Calculated properties

When La on Hf's site next to interstitial H in monoclinic HfO2 (space group P21/c) (net spin 1 μB at charge -1 and 0 μB at charge -2, in a metastable form at charge -1) is calculated with HISS (remark: one charge is never the lowest (negative U)), the mass-weighted displacement ΔQ between charge states -1 and -2 is 4.91 amu^½ Å and the maximum atomic displacement between charge states -1 and -2 is 0.56 Å.

We ran HISS on interstitial C in beta-Si3N4 (space group P63/m) (net spin 2 μB at charge 0 and 1 μB at charge -1) and found that its mass-weighted displacement ΔQ between charge states 0 and -1 is 2.88 amu^½ Å and its maximum atomic displacement between charge states 0 and -1 is 0.37 Å.

When the C–H complex (C<sub>Si</sub>–H<sub>i</sub>) in Si-I (net spin 0 μB at charge +1 and 1 μB at charge 0) is calculated with HISS, the mass-weighted displacement ΔQ between charge states +1 and 0 is 1.03 amu^½ Å and the maximum atomic displacement between charge states +1 and 0 is 0.11 Å.

We ran DFT-r2SCAN on the As–vacancy complex (AsN–VGa) in α-GaN (net spin 1 μB at charge 0 and 0 μB at charge -1) (remark: the same atoms are lower as another defect; it has rearranged away from the named sites; one charge is never the lowest (negative U)) and found that its mass-weighted displacement ΔQ between charge states 0 and -1 is 10.73 amu^½ Å and its maximum atomic displacement between charge states 0 and -1 is 0.98 Å.